Calculated properties

We ran r²SCAN on interstitial hydrogen in amorphous InGaZnO4 (site average, O bonded to 2×In + 2×Zn) (remark: a learned potential made the glass; not checked against measurements) and found that its ΔE relative to the O-site average, q = +1 is -0.05 eV. We ran r²SCAN on V_O in a-In-Ga-Zn-O (In:Ga:Zn = 2:1:2) (site average, O bonded to 1×Ga + 2×Zn) (remark: a learned potential made the glass; not checked against measurements) and found that its ΔE relative to the O-site average, q = +2 is 0.43 eV. We ran r²SCAN on hydrogen interstitial (H_i) in a-In-Ga-Zn-O with In:Ga:Zn = 1:4:1 (averaged over O sites with O–Ga coordination number 4) (remark: a learned potential made the glass; not checked against measurements) and found that its ΔE relative to the O-site average, q = +1 is 0.23 eV. When an O vacancy in amorphous In-Ga-Zn oxide (In:Ga:Zn = 4:1:1) (mean over O sites bonded to 3 In + 1 Ga) is calculated with r²SCAN (remark: a learned potential made the glass; not checked against measurements), the ΔE relative to the O-site average, q = +2 is -0.09 eV. When V_O in a-In-Ga-Zn-O (In:Ga:Zn = 2:3:1) (site average, O bonded to 3×In + 1×Ga) is calculated with r²SCAN (remark: a learned potential made the glass; not checked against measurements), the ΔE relative to the O-site average, q = +2 is -0.17 eV. We ran r²SCAN on V_O in a-In-Ga-Zn-O (In:Ga:Zn = 5:1:6) (averaged over O sites with O–Zn coordination number 4) (remark: a learned potential made the glass; not checked against measurements) and found that its ΔE relative to the O-site average, q = +2 is -0.06 eV. When interstitial H in amorphous In-Ga-Zn oxide (In:Ga:Zn = 1:3:6) (mean over O sites bonded to 3 Zn) is calculated with r²SCAN (remark: a learned potential made the glass; not checked against measurements), the ΔE relative to the O-site average, q = +1 is -0.46 eV. When V_O in a-In-Ga-Zn-O (In:Ga:Zn = 2:1:1) (mean over O sites with In1Ga1Zn1 coordination) is calculated with r²SCAN (remark: a learned potential made the glass; not checked against measurements), the ΔE relative to the O-site average, q = +2 is 0.05 eV.